crystal	space group	system	functional	remark	substitution energy [eV]
Na3TeF	R-3m	Se_Te center, 1 in 7	SevenNet-0+D3(BJ) (machine-learned potential)	-	-0.3
FeSi-type RuSi	-	Cl_Si center, 1 in 16	PBEsol	-	4.0
GaAl4NAs4	Cm	Se_As center (site 1 of 4), 1 in 20	PBEsol	-	-0.3
Li4OsH6	R-3c	Rh_Os center, 1 in 4	r2SCAN+rVV10	-	0.7
InSnSb	P3m1	Pb_In center, 1 in 9	HSE06	doubtful: it includes the strain energy of another functional's geometry	0.3
Mo2Co2Ni3Si8	R3m	Ge substituting for Si (site 6 of 8), 1 in 24	PET-OMAD-S (machine-learned potential)	-	0.3
chalcopyrite CdSnAs2	I-42d	Mo_Sn center, 1 in 8	r2SCAN+rVV10	doubtful: it includes the strain energy of another functional's geometry	1.6
Sc5Si3	P63/mcm	Pb substituting for Si, 1 in 12	HSE06	doubtful: it includes the strain energy of another functional's geometry	1.0
Sr3BeN2O	P4/mmm	Ga_Be center, 1 in 4	PBEsol	-	1.9
ScAgGa	P31m	Pt_Ag center (next to 3 Ga and 6 Sc), 1 in 9	PBEsol	-	-2.2
Sr2CaLaIr	P4/mmm	Mn substituting for Ir, 1 in 6	vdW-DF-C09	doubtful: it includes the strain energy of another functional's geometry	3.1
purple gold (AuAl2)	-	Ag_Al center, 1 in 32	PET-OMat-S (machine-learned potential)	-	0.8
Sc3P	Pnma	Mg_Sc center (3-fold site), 1 in 24	rev-vdW-DF2	doubtful: it includes the strain energy of another functional's geometry	0.7
Ga3AlN3As	Cm	Cd substituting for Al (site 1 of 2), 1 in 4	PBEsol	doubtful: it relaxed to a cell whose proportions differ from the given one's by over 8%	2.4
MgSc2GeO6	R3	Y_Sc center (site 1 of 2), 1 in 14	vdW-DF3-opt1	doubtful: it includes the strain energy of another functional's geometry	0.3
SrLaRu2Ge2	P4mm	Hf_La center, 1 in 4	SevenNet-l3i5 (machine-learned potential)	-	0.8